HSE06 (partly with r2SCAN force constants) + T-matrix and Boltzmann transport predicts that the Ta_Al defect in α-Al2O3 (R-3c, rhombohedral) (q = +2, defect density 1×10²⁰ cm⁻³, without phonon-carrier scattering, orientational average) (remark: the same calculation in r2SCAN missed its lab check on dopants that give free carriers; the defect's scattering is probably a little low; may not be converged in the phonon mesh) has a κ_lat at 300 K with the defect modeled as a pure force-constant perturbation of 31.5 W/(m·K).

rev-vdW-DF2//r2SCAN+rVV10 predicts that the reaction O-H* + SiMe2(nBu)(NMe2) → O-SiMe2(nBu)* + HNMe2 (SiMe2(nBu)(NMe2) = butyl(dimethylamino)dimethylsilane) on amorphous SiO2 with 4.1×10¹⁴ OH/cm² (in-plane cell area 1.45 nm²) (remark: not checked against measurements; one patch of a glass that a learned potential made; the slab has a lower form) has a ΔE_r for non-interacting reactants going to non-interacting products of -1.11 eV.

r2SCAN meta-GGA gives an O atom (bonded to 1 In and 2 Ga; 3.92 Å from the defect) at an O vacancy (charge +2; the missing O was bonded to 4 In; nearest metals In at 2.0 Å, In at 2.2 Å, In at 2.5 Å, Ga at 3.2 Å and In at 3.5 Å) in amorphous In-Ga oxide (In:Ga = 1:2) (remark: not checked against measurements; a learned potential made the glass; includes a lasting rearrangement of the glass; without the cell's charged background, about 0.2 eV higher per unit of positive charge; with the core hole its sign may differ) an O 1s BE shift (initial state only) vs. mean O BE of the defect-free film of 0.40 eV and an initial-state O 1s core-level binding energy shift relative to the same atom in the defect-free structure of -0.09 eV.

HISS gives the Sr_Hf defect in monoclinic HfO2 (spin state with total moment 2 μB for defect charge +2 and 1 μB for defect charge +1, metastable form of the defect at charge +2) (remark: the host also self-traps holes; such values missed their lab check) a vertical valence-band-to-defect transition energy, initial charge +2 of 2.28 eV.

HSE06 on r2SCAN+rVV10 geometries gives the tetragonal (P42/nmc) phase of ZrO2 doped with Sr on 3.12% of cation sites, with 1.56% of the O sites vacant for charge compensation (in-plane cell vectors of the polar phase's (111) plane scaled by 0% biaxial strain, own orientation of lowest energy, one special quasi-random Zr31SrO63 cell) (remark: the same calculation in r2SCAN+rVV10 missed its lab check) an energy above the polar Pca2_1 film of 22.2 meV per formula unit.

rev-vdW-DF2 gives CH3CH2CH2CH3 adsorbed on tetragonal MoSi2(110) with mixed Mo/Si termination a length of the longest C-C bond within the adsorbed species of 1.53 angstrom.

r2SCAN-D4//PBE0-D3(BJ) gives the gas-phase reaction RhCl(CO)2 + NH3 → Rh(NH2)(CO)2 + HCl (remark: not checked against measurements) a reaction enthalpy at 298 K of 79.0 kJ mol⁻¹.

r2SCAN + Boltzmann transport with a constant relaxation time gives SrAu2Ge2 (I4/mmm, tetragonal) (r2SCAN-optimized geometry) (remark: this method missed its lab check on Hall coefficients for a constant mean free path) an ordinary Hall coefficient R_0 at 295 K in a weak field parallel to a (negative for electron-like carriers) of 2.53 ×10⁻¹⁰ m³/C, a low-field ordinary R_H (295 K, H ∥ c) of -1.25 ×10⁻¹⁰ m³/C and a low-field ordinary Hall constant at 295 K, averaged over field directions (positive if hole-like) of 1.27 ×10⁻¹⁰ m³/C.

HSE06-D3(BJ)//r2SCAN+rVV10 predicts that the reaction H* + H* → H2(g) (recombinative desorption) at neighbouring atoms of two dimers in one row (Ge-H and Sn-H) on otherwise clean germanium (001)-(2×1) surface (in-plane supercell area 2.56 nm²) (remark: r2SCAN+rVV10 missed its lab check on barriers) has a barrier height of 1.33 eV and a reverse barrier height with respect to the products in their adsorbed state of 0.73 eV.

HSE06 on r2SCAN geometries gives the monoclinic β polymorph of Ga2O3 (C2/m) with Ga-site Hf doping (site fraction 8.33%, dopant density 3.2×10²¹/cm³) (neutral dopants periodically arranged on sites with 6-fold oxygen coordination, undoped lattice constants from r2SCAN, SOC omitted) (remark: not checked against measurements) a center of the conduction-band Hf d level relative to the valence band edge of 7.31 eV, an E_min − E_VBM for the Hf d level in the conduction band of 6.91 eV, an upper edge of the hafnium d resonance in the conduction band with respect to the valence-band maximum of 7.84 eV, an occupancy of the Hf d level in the conduction band of 0.0 % and a Hf contribution to the Hf d-derived level in the conduction band of 58 %.

rev-vdW-DF2 predicts that a van der Waals stack of two oppositely oriented PtSe2 monolayers in the AbC AcB arrangement (at 8 GPa vertical pressure, sites listed from the bottom up, capitals for anions) (remark: not checked against measurements) has an electrostatic potential of the top vacuum region relative to the bottom one of 139.0 mV, an interlayer shear frequency ω_S in the rigid-layer model of 31.3 cm^-1, a layer-breathing phonon frequency with the layers treated as rigid of 57.2 cm^-1 and an average electrostatic potential at the top-layer atoms relative to the bottom-layer atoms of 121.0 mV.

rev-vdW-DF2 gives *CHCHCO → *CCHCO + *H over Ni(111) (remark: not checked against measurements) a ΔE_rxn (species adsorbed separately) of 0.06 eV.

harmonic transition-state theory on rev-vdW-DF2 gives the reaction NH3* → NH2* + H* on Mo(110) precovered with 2.3 (Cp) per nm² (1.75 nm² cell) (remark: this method missed its lab check on clean surfaces' barriers) a log10 of the forward rate constant in s⁻¹ at 200 °C of 7.4, a log10 of the forward rate constant in s⁻¹ at 300 °C of 8.3, a log10 of the forward rate constant in s⁻¹ at 400 °C of 8.9 and a 300 °C reverse rate constant per site at unit coverages, log10(k/s⁻¹) of -0.4.

r2SCAN meta-GGA predicts that zirconium-doped HfO2, monoclinic P21/c polymorph, 50% cation-site doping (zero external stress, random alloy modelled by one Hf16Zr16O64 SQS) (remark: not checked against measurements) has a ΔE relative to the polar Pca2_1 phase of -55.8 meV per formula unit.

PBE0-D3(BJ)//ωB97X-D3(BJ) gives an intermediate of the gas-phase ligand exchange Rh(C2H4)2(acac) + AlH3 → RhH(C2H4)2 + AlH2(acac) (singlet, with both the old and the new bonds; acac: acetylacetonate) (remark: not checked against measurements) an enthalpy minus the summed enthalpies of the isolated reactants, all at 298 K of -157.8 kJ mol⁻¹.

PBEsol on HSE06 geometries gives the (V_Hf + V_O) complex in HfZrO4 (Pc, monoclinic) (polar orthorhombic phase, Hf and Zr in alternate (001) planes, charge -3, spin 1/2, on the O site with 2 Hf and 1 Zr at a mean 2.11 Å, about C1 symmetry, nucleus: O with 2 Hf at 2.11 to 2.24 Å and 2 Zr at 2.13 to 2.28 Å, 2.28 Å from the atom with the most spin) an isotropic hyperfine interaction with the oxygen-17 nucleus of -15.6 MHz, an anisotropic ¹⁷O hyperfine coupling constant b (A∥ = a + 2b) of -1.51 MHz, a nuclear quadrupole coupling constant of ¹⁷O of -1.26 MHz and a net spin within the atom's Voronoi cell of 0.015 electrons.

PBEsol on HSE06 geometries predicts that the (N_O + H_i) complex in monoclinic ZrO2 (charge -1, spin 1/2, on the O site with 3 Zr at a mean 2.09 Å, about C1 symmetry, nucleus: Zr with 7 O at 2.03 to 2.30 Å, 3.97 Å from the atom with the most spin) (remark: hardly checked against measurements for such a metal; this charge is never the stable one; much of the isotropic part may be the PAW potential's error; the isotropic part is numerically unsure by about 3 MHz; the orbital term is left out, and may be large; the isotropic part lacks core polarization) has a ⁹¹Zr Fermi contact term A_iso of 5.35 MHz.

HSE06 on r2SCAN+rVV10 geometries predicts that Al-doped antipolar orthorhombic Pbca HfO2 with 6.25% Al on the cation sites and 1.56% charge-compensating O vacancies on the O sites (in-plane cell vectors of the polar phase's (111) plane scaled by +2% biaxial strain, own orientation of lowest energy, one special quasi-random Hf30Al2O63 cell) (remark: not checked against measurements) has a highest occupied level relative to that of the polar Pca2_1 film, aligned at the anions of 0.02 eV and a ΔE_C relative to the polar Pca21 film (aligned at the anions) of 0.18 eV.

DFT-LDA predicts that polar Pca2₁ ZrO2 containing La on 6.25% of cation sites together with compensating O-site vacancies on 1.56% of O sites ((001) epitaxial film, +1% biaxial strain, alloy modeled by one Zr30La2O63 SQS) (remark: not checked against measurements) has a unit-cell dimension a of 5.291 angstrom, a b of 5.092 angstrom and a c-axis length of 5.041 angstrom.

scalar-relativistic LDA predicts that an isolated pair of neutral Ni and Ag atoms (lowest electronic state found, head-on collision, by centre-of-mass energy) (remark: not checked against measurements) has a minimum interatomic separation R_min in a collision at 1000 eV of 0.609 angstrom and a minimum interatomic separation R_min in a collision at 3000 eV of 0.4382 angstrom.

HSE06 (relaxed in HSE06) gives fluorine interstitial defect in amorphous In-Ga-Zn oxide of metal composition In:Ga:Zn = 2:1:3 (fluoride when the charge is -1, with F bonds of 2.02 Å to Zn, 2.14 Å to In and 2.40 Å to a second Zn, Fermi level at the CB minimum, μ_F taken from ½F2) (remark: a learned potential made the glass; not checked against measurements; one site in one model) a formation energy in charge state -1 of -3.30 eV.

rev-vdW-DF2 gives Al(CH3)2BrCl adsorbed on the Al-terminated (110) surface of γ-TiAl (remark: this method missed its lab check) a formation energy referenced to solid Al and gas-phase HBr, CH4, HCl and H2 of -2.49 eV.

r2SCAN+rVV10 gives a shorted capacitor of polar (Pca21) ZrO2 (001) between N-ended WN(0001) electrodes (8 cation planes thick, NiAs-type WN strained to fit the film, abrupt single-domain model, polarization counted from cubic fluorite) (remark: not checked against measurements; the electrode is strained by up to 6.8%; an electrode reconstructed) a bulk-normalized out-of-plane polarization at the film's midplane of 141 %.

r2SCAN+rVV10 gives a lone Pt ad-atom on W(110) (remark: this method missed its lab check on metal adatoms) an adsorption energy referenced to the isolated gas-phase atom (negative if bound) of -6.948 eV.